Computed values

| Formula | Symmetry | Functional | Spacing between the uppermost valence band and the next one of like spin [eV] |
|---|---|---|---|
| CuCa2O2Br2 | I4/mmm, No. 139 | r2SCAN+rVV10 | 0.70 |
| NaMnSe2O8 | C2/m, No. 12 | r²SCAN | 1.01 |